First-principles data

Within rev-vdW-DF2, the reaction chd* → cyclo[CH2CHCHCHCHCH]* + H* on Mo(111) (chd: 1,3-cyclohexadiene) (remark: not checked against measurements) is found to have a reaction energy for separately adsorbed reactants and products of -0.18 eV.
the reaction Ru(CO)2* → Ru(CO)* + CO* on Ru(0001) was studied in r²SCAN+rVV10//rev-vdW-DF2 (remark: this method puts whole depositions too far uphill), where its reaction energy for separately adsorbed reactants and products equals 0.25 eV.
The reaction O-H* + Mo(NtBu)2(NMe2)2 → O-Mo(NtBu)2(NMe2)* + HNMe2 (Mo(NtBu)2(NMe2)2 = bis(tert-butylimido)bis(dimethylamido)molybdenum) on model SiOCH: methylated a-SiO2, 2.8 Si-CH3 nm⁻², 1.4 OH nm⁻² (cell footprint 1.45 nm²) was studied in HSE06-D3(BJ)//r²SCAN+rVV10 (remark: not checked against measurements; one patch of a glass that a learned potential made; the slab may have a lower form), where its reaction energy to the adsorbed products, relative to the separated reactants equals -1.86 eV, its ΔE_rxn (separated reactants → separated products) equals -1.11 eV and its product desorption energy equals 0.75 eV.